Computed values

| crystal | symmetry | functional | remark | formation energy from the elements [eV/atom] |
|---|---|---|---|---|
| Hf₃Sr₃Sb₂P₄ | #2 | MS0 | doubtful: it includes the strain energy of another functional's geometry | -1.04 |